Calculated properties

At the r2SCAN+rVV10 level, F-43m BN(110) on R-3m CsICl2(11-20) shows an ideal work of separation of 0.26 J/m^2, a minimum interfacial distance of 3.32 Å and an interface dipole potential of -0.17 eV.
At the r2SCAN+rVV10 with HSE06 band edges level, Fm-3m HfO2(111) on C2221 Y3TaO7(110) shows a valence-band edge of HfO2 above that of Y3TaO7 of 0.17 eV and a conduction-band edge of HfO2 above that of Y3TaO7 of 0.54 eV.